Computed values

When magnesium indium selenide in R3̄m is calculated with r²SCAN (remark: or more), the hole effective mass in the heaviest direction is 50 m₀.